We ran r²SCAN on the point defect Cr$_{Hf}$ in ordered Hf$_{0.5}$Zr$_{0.5}$O$_{2}$ [Pc] (N↑ − N↓ equivalent to 1 μB at q = +1 and 2 μB at q = 0) (remark: such barriers missed their lab check, and real ones can be far lower) and found that its classical thermal barrier for electron capture from the 1D configuration-coordinate model, starting charge state +1 is 1.58 eV. When the W$_{Hf}$–V$_{Hf}$ complex in baddeleyite-type HfO$_{2}$ (N↑ − N↓ equivalent to 0 μB at q = -2 and 1 μB at q = -3) is calculated with HISS (remark: such barriers missed their lab check, and real ones can be far lower), the classical thermal barrier for electron capture from the 1D configuration-coordinate model, starting charge state -2 is 0.44 eV and the nonradiative electron capture barrier in the Marcus approximation, charge state -2 before capture is 0.32 eV. We ran DD-r2SCAN on the La$_{Al}$–V$_{O}$ complex in alpha-Al$_{2}$O$_{3}$ [R-3c] (N↑ − N↓ equivalent to 1 μB at q = -1 and 0 μB at q = -2) (remark: the spin is unsure; a lower electronic state was found; such barriers missed their lab check, and real ones can be far lower) and found that its classical thermal barrier for electron capture from the 1D configuration-coordinate model, starting charge state -1 is 0.01 eV and its nonradiative electron capture barrier in the Marcus approximation, charge state -1 before capture is 0.01 eV. We ran HISS on the point defect Br$_{O}$ in beta-Ga$_{2}$O$_{3}$ [C2/m] (O site with 3 Ga ligands, mean bond length 1.91 Å, net spin moment 1 μB when the charge is +2 and 0 μB when it is +1) (remark: one charge is never the lowest (negative U); the carrier changes its orbital on the way; the host also self-traps holes; from an extrapolated curve; such barriers missed their lab check, and real ones can be far lower) and found that its height of the crossing point above the initial-state minimum in the configuration coordinate diagram, hole capture at q = +1 is 0.07 eV. We ran HISS on the B$_{C}$–V$_{Si}$ complex in 4H-SiC (Si at the h site, C at the k site, total moment 1 μB for q = 0 and 2 μB for q = -1, metastable geometry for q = 0) (remark: the same atoms are lower as another defect; may be a broken-symmetry spin state; from an extrapolated curve; such barriers missed their lab check, and real ones can be far lower) and found that its height of the crossing point above the initial-state minimum in the configuration coordinate diagram, hole capture at q = -1 is 1.41 eV. When the Al$_{Zn}$–O$_{i}$ complex in Ga1 In1 O4 Zn1 [P2/m] (ordered cations, spin moment of 1 μB in the 0 charge state and 0 μB in the -1 charge state) is calculated with HSE (remark: one charge is never the lowest (negative U); such barriers missed their lab check, and real ones can be far lower), the classical thermal barrier for electron capture from the 1D configuration-coordinate model, starting charge state 0 is 0.05 eV, the nonradiative electron capture barrier in the Marcus approximation, charge state 0 before capture is 0.02 eV, the height of the crossing point above the initial-state minimum in the configuration coordinate diagram, hole capture at q = -1 is 0.11 eV and the Marcus barrier for valence-band hole capture by the -1 charge state is 0.01 eV. When the point defect Ta$_{i}$ in wurtzite GaN [P6$_{3}$mc] (M$_{tot}$ = 1 μ_B at q = +2, M$_{tot}$ = 0 μ_B at q = +1, metastable state at q = +2) is calculated with HISS (remark: the same atoms are lower as another defect; such barriers missed their lab check, and real ones can be far lower), the classical thermal barrier for electron capture from the 1D configuration-coordinate model, starting charge state +2 is 0.44 eV and the nonradiative electron capture barrier in the Marcus approximation, charge state +2 before capture is 0.21 eV. When the point defect Pb$_{Zr}$ in monoclinic ZrO$_{2}$ [P2$_{1}$/c] (N↑ − N↓ equivalent to 0 μB at q = 0 and 1 μB at q = -1) is calculated with HISS (remark: one charge is never the lowest (negative U); such barriers missed their lab check, and real ones can be far lower), the classical thermal barrier for electron capture from the 1D configuration-coordinate model, starting charge state 0 is 0.21 eV and the nonradiative electron capture barrier in the Marcus approximation, charge state 0 before capture is 0.18 eV. When the point defect Al$_{Ge}$ in rutile GeO$_{2}$ (N↑ − N↓ equivalent to 1 μB at q = 0 and 0 μB at q = -1) is calculated with HISS (remark: such barriers missed their lab check, and real ones can be far lower), the classical thermal barrier for electron capture from the 1D configuration-coordinate model, starting charge state 0 is 1.15 eV. When S on N's site next to a vacancy of Al in wurtzite AlN [P63mc] (net spin 2 μB at charge 0 and 1 μB at charge -1, in a metastable form at charge -1) is calculated with DD-r2SCAN (remark: from an extrapolated curve; such barriers missed their lab check, and real ones can be far lower), the height of the crossing point above the initial-state minimum in the configuration coordinate diagram, hole capture at q = -1 is 1.06 eV. We ran HSE on the S$_{Si}$–O$_{i}$ complex in diamond cubic Si (N↑ − N↓ equivalent to 0 μB at q = +2 and 1 μB at q = +1) (remark: such barriers missed their lab check, and real ones can be far lower) and found that its height of the crossing point above the initial-state minimum in the configuration coordinate diagram, hole capture at q = +1 is 0.21 eV and its Marcus barrier for valence-band hole capture by the +1 charge state is 0.11 eV. When the Cu$_{Zn}$–V$_{O}$ complex in B4 ZnO (N↑ − N↓ equivalent to 1 μB at q = +2 and 0 μB at q = +1) is calculated with HISS (remark: such barriers missed their lab check, and real ones can be far lower), the classical thermal barrier for electron capture from the 1D configuration-coordinate model, starting charge state +2 is 0.07 eV, the nonradiative electron capture barrier in the Marcus approximation, charge state +2 before capture is 0.05 eV and the Marcus barrier for valence-band hole capture by the +1 charge state is 0.33 eV. When interstitial H in zinc-blende ZnS [F-43m] (net spin 0 μB at charge +1 and 1 μB at charge 0) is calculated with r²SCAN (remark: a lower electronic state was found; one charge is never the lowest (negative U); one vibration describes it poorly; from an extrapolated curve; such barriers missed their lab check, and real ones can be far lower), the classical thermal barrier for electron capture from the 1D configuration-coordinate model, starting charge state +1 is 0.26 eV, the nonradiative electron capture barrier in the Marcus approximation, charge state +1 before capture is 0.30 eV and the Marcus barrier for valence-band hole capture by the 0 charge state is 0.00 eV. We ran HSE on Sb on Ga's site in zinc-blende GaSb [F-43m] (net spin 1 μB at charge +1 and 0 μB at charge 0) (remark: such barriers missed their lab check, and real ones can be far lower) and found that its classical thermal barrier for electron capture from the 1D configuration-coordinate model, starting charge state +1 is 0.01 eV, its nonradiative electron capture barrier in the Marcus approximation, charge state +1 before capture is 0.01 eV, its height of the crossing point above the initial-state minimum in the configuration coordinate diagram, hole capture at q = 0 is 1.26 eV and its Marcus barrier for valence-band hole capture by the 0 charge state is 1.50 eV. When the Al$_{Si}$–Sn$_{Si}$ complex in α-quartz SiO$_{2}$ [P3$_{2}$21] (N↑ − N↓ equivalent to 0 μB at q = -1 and 1 μB at q = -2) is calculated with DD-r2SCAN (remark: the same atoms are lower as another defect; the pair isn't bound at some charges; such barriers missed their lab check, and real ones can be far lower), the classical thermal barrier for electron capture from the 1D configuration-coordinate model, starting charge state -1 is 0.06 eV and the nonradiative electron capture barrier in the Marcus approximation, charge state -1 before capture is 0.04 eV. We ran r²SCAN on the Ge$_{Si}$–Ge$_{Si}$ complex in β-Si$_{3}$N$_{4}$ [P6$_{3}$/m] (M$_{tot}$ = 1 μ_B at q = -1, M$_{tot}$ = 0 μ_B at q = -2, metastable state at q = -2) (remark: one charge is never the lowest (negative U); such barriers missed their lab check, and real ones can be far lower) and found that its classical thermal barrier for electron capture from the 1D configuration-coordinate model, starting charge state -1 is 0.15 eV, its nonradiative electron capture barrier in the Marcus approximation, charge state -1 before capture is 0.14 eV and its Marcus barrier for valence-band hole capture by the -2 charge state is 1.68 eV. We ran r²SCAN on the V$_{As}$–H$_{i}$ complex in zinc-blende GaAs (spin moment 0 μB at q = 0, 1 μB at q = -1, metastable structure at q = 0 and -1) (remark: one charge is never the lowest (negative U); the carrier changes its orbital on the way; such barriers missed their lab check, and real ones can be far lower) and found that its classical thermal barrier for electron capture from the 1D configuration-coordinate model, starting charge state 0 is 0.10 eV. We ran r²SCAN on the point defect N$_{O}$ in zircon-type HfSiO$_{4}$ (M$_{tot}$ = 1 μ_B at q = +2, M$_{tot}$ = 0 μ_B at q = +1, metastable state at q = +1) (remark: one charge is never the lowest (negative U); the same atoms are lower as another defect; from an extrapolated curve; such barriers missed their lab check, and real ones can be far lower) and found that its height of the crossing point above the initial-state minimum in the configuration coordinate diagram, hole capture at q = +1 is 0.05 eV and its Marcus barrier for valence-band hole capture by the +1 charge state is 0.06 eV. We ran r²SCAN on the point defect Ni$_{Mg}$ in B1 MgO (N↑ − N↓ equivalent to 2 μB at q = 0 and 1 μB at q = -1) (remark: the carrier changes its orbital on the way; from an extrapolated curve; such barriers missed their lab check, and real ones can be far lower) and found that its classical thermal barrier for electron capture from the 1D configuration-coordinate model, starting charge state 0 is 0.05 eV, its nonradiative electron capture barrier in the Marcus approximation, charge state 0 before capture is 0.05 eV and its Marcus barrier for valence-band hole capture by the -1 charge state is 2.37 eV. When the Zn$_{In}$–V$_{In}$ complex in bixbyite In$_{2}$O$_{3}$ (on In bonded to 6 O at 2.18 Å on average and In bonded to 6 O at 2.19 Å on average, magnetization 4 μB per cell at charge +2 and 3 μB per cell at charge +1) is calculated with r²SCAN (remark: the same atoms are lower as another defect; the spin is unsure; one charge would lose its carrier to a band; the host also self-traps holes; such barriers missed their lab check, and real ones can be far lower), the height of the crossing point above the initial-state minimum in the configuration coordinate diagram, hole capture at q = +1 is 0.18 eV. When the point defect Cu$_{Ti}$ in antiferrodistortive SrTiO$_{3}$ (N↑ − N↓ equivalent to 2 μB at q = -1 and 1 μB at q = -2) is calculated with r²SCAN (remark: depends on the cell's size; may include a distortion of the host itself; from an extrapolated curve; such barriers missed their lab check, and real ones can be far lower), the classical thermal barrier for electron capture from the 1D configuration-coordinate model, starting charge state -1 is 0.02 eV. When the point defect S$_{C}$ in cubic diamond (C) (N↑ − N↓ equivalent to 0 μB at q = 0 and 1 μB at q = -1) is calculated with HSE (remark: such barriers missed their lab check, and real ones can be far lower), the classical thermal barrier for electron capture from the 1D configuration-coordinate model, starting charge state 0 is 0.02 eV and the nonradiative electron capture barrier in the Marcus approximation, charge state 0 before capture is 0.02 eV. We ran HISS on the point defect Cu$_{Si}$ in sinoite (Si$_{2}$N$_{2}$O) (N↑ − N↓ equivalent to 3 μB at q = 0 and 2 μB at q = -1) (remark: a real capture probably passes through an excited state; from an extrapolated curve; such barriers missed their lab check, and real ones can be far lower) and found that its height of the crossing point above the initial-state minimum in the configuration coordinate diagram, hole capture at q = -1 is 0.20 eV.